Calculated properties

formula & system & functional & remark & result \\
\hline
O vacancy with added 2 F near the interface of Si4O5N2 on Si(001) & at a depth of 0.3 Å in amorphous Si4O5N2 from interface 1 & DFT-HSE06 & one site in one model; not checked against measurements & passivation reaction energy ΔEr (products minus reactants, F2 molecules as the atom reservoir, EF at mid-gap of Si) -8.24 eV; passivation reaction energy (negative if exothermic) from 2 HF, releasing H2 (Fermi level at mid-gap of Si) -2.43 eV \\
O vacancy with added F near the amorphous Al2O3/amorphous InGaZnO4 interface & at a depth of 5.1 Å in amorphous Al2O3 from interface 2 & DFT-HSE06 & one site in one model; includes a wider rearrangement of the stack; a lower structure may be missing; not checked against measurements & passivation reaction energy referenced to F2 molecules, with the Fermi level at mid-gap of amorphous InGaZnO4 (negative = exothermic) -2.32 eV; ΔE_pass for HF → passivated defect + 1/2 H2, EF at midgap of a-InGaZnO4 (negative = exothermic) 0.58 eV \\